r2SCAN run on CsTlGeO4 (P21/m) finished: electron mass (at 3° from the normal to the ab plane) = 0.82 m_e, electron mass (across that direction) = 0.37 m_e
r²SCAN+rVV10 run on trigonal At2 Ce2 Pb1 (P-3m1, #164) finished: electron mass (in the ab plane) = 0.38 m_e, electron mass (along c) = 0.98 m_e
r2SCAN run on orthorhombic Ba1 Ca1 O6 Sn2 (Pmc21, #26) finished: electron mass (along c) = 0.34 m_e, electron mass (along a) = 0.37 m_e, electron mass (along b) = 0.41 m_e
r²SCAN+rVV10 run on Cs4IrO4 (I4/m) finished: electron mass (in the ab plane) = 16 m_e, electron mass (along c) = 12 m_e
r²SCAN+rVV10 run on triclinic Cl8 H2 Nb1 Rb1 (P-1, #2) finished: electron mass (at 4° from a) = 3.0 m_e, electron mass (at 16° from c) = 6.1 m_e, electron mass (at 4° from the normal to the ac plane) = 20 m_e
r²SCAN+rVV10 run on monoclinic cobalt thiocyanate (C2/m, #12) finished: electron mass (at 6° from the normal to the bc plane) = 2.7 m_e, electron mass (at 6° from c) = 12 m_e, electron mass (along b) = 21 m_e
r²SCAN+rVV10 run on triclinic C14H17ClN2O3 (P-1, #2) finished: electron mass (at 5° from [10−1]) = 2.1 m_e, electron mass (at 26° from [101]) = 5.6 m_e
r2SCAN run on tetragonal Ag1 Mg1 O4 V1 (I-4, #82) finished: electron mass (in the ab plane) = 3.3 m_e, electron mass (along c) = 2.1 m_e
r²SCAN+rVV10 run on monoclinic Er1 K3 Se6 Sm2 (C2/m, #12) finished: electron mass (along a) = 0.46 m_e, electron mass (along b) = 0.46 m_e, electron mass (normal to the ab plane) = 0.72 m_e
r²SCAN+rVV10 run on monoclinic As1 Sb2 Te6 Tl3 (C2/m, #12) finished: electron mass (at 19° from a) = 0.11 m_e, electron mass (along b) = 0.13 m_e, electron mass (at 19° from the normal to the ab plane) = 0.15 m_e
r²SCAN+rVV10 run on orthorhombic As1 Ca2 Mg1 Sb1 (Cmc21, #36) finished: electron mass (along a) = 0.15 m_e, electron mass (along c) = 1.0 m_e, electron mass (along b) = 1.1 m_e
r²SCAN+rVV10 run on PbGa2I2Br2 (C2/m) finished: electron mass (along b) = 0.30 m_e, electron mass (normal to the bc plane) = 0.48 m_e, electron mass (along c) = 1.8 m_e
r2SCAN run on K2SbCl3F2 (P212121) finished: electron mass (along c) = 1.5 m_e, electron mass (along b) = 3.4 m_e, electron mass (along a) = 13 m_e
r2SCAN run on monoclinic Cu1 F9 Pd2 Rb3 (C2/m, #12) finished: electron mass (along b) = 1.8 m_e, electron mass (along c) = 2.6 m_e
r²SCAN+rVV10 run on monoclinic As1 Cl6 Cu1 K1 (C2, #5) finished: electron mass (at 14° from the normal to the bc plane) = 5.6 m_e, electron mass (at 14° from c) = 9.4 m_e, electron mass (along b) = 18 m_e
r2SCAN run on Ca2PbO4 (Pbam) finished: electron mass (along c) = 0.36 m_e, electron mass (along a) = 0.44 m_e, electron mass (along b) = 0.46 m_e